Calculated properties

[PBEsol+DMFT] nickel tantalum selenide (NiTa₂Se₆) (space group C2/m), two-dimensional structure, 1L nanosheet: largest persistent d-electron local moment in the paramagnet = 0.021 Bohr magnetons, instantaneous d-shell moment (maximum over sites) = 0.982 Bohr magnetons, quasiparticle mass enhancement = 1.027
[HSE06] Ti2Bi (space group I4/mmm), (100) surface, 6.1 Å film: near-Fermi-level density of states (DOS, window half-width ≈ 0.2 eV) = 0.667 states/eV per atom
[PET-OMat-S (machine-learned potential)] IrSn intermetallic (space group P3̄m1), titanium-on-tin substitution, 1 out of 18: substitution energy E_sub = -0.37 eV
[SevenNet-l3i5 (machine-learned potential)] Ru₂CoNi₂Al₃ intermetallic (space group R3m), neutral ruthenium-site vacancy (14-fold site), 32-atom cell, chemical potentials of the pure elements: defect formation energy = 0.92 eV
[HISS] HfTi₃Cu₂ intermetallic (space group P4mm), (110) surface, thickness t = 4.2 Å: calculated band gap Eg = 0.00 eV
[MS1] magnesium cadmium zinc sulfide (Mg₃Cd₃Zn₂S₈) (space group P4̄), beryllium-on-magnesium substitution (site 1 of 2), 1 out of 6 (remark: doubtful: it includes the strain energy of another functional's geometry): substitution energy E_sub = 1.11 eV
[TPSS] PbHgSSe (space group P3m1) (remark: doubtful: it includes the strain energy of another functional's geometry): E_f = -0.34 eV atom⁻¹
[HSE06] WCr intermetallic (space group Pm3̄m), (110) surface, thickness t = 4.2 Å: near-Fermi-level density of states (DOS, window half-width ≈ 0.2 eV) = 0.943 states/eV per atom